Task: estimate the HSE06 on r²SCAN geometries result for an O atom (bonded to 1 In and 2 Ga; 3.90 Å from the defect) at interstitial H (charge +1; as a hydroxyl; nearest metals Ga at 2.5 Å, Zn at 2.5 Å, Ga at 2.7 Å, Ga at 3.4 Å and In at 3.4 Å) in amorphous InGaZnO4 (cooled at 270 K/ps) (remark: such values missed their lab check; a learned potential made the glass; the sign means little, as η is near 1).
Answer: ¹⁷O quadrupolar coupling constant C_Q 4.76 MHz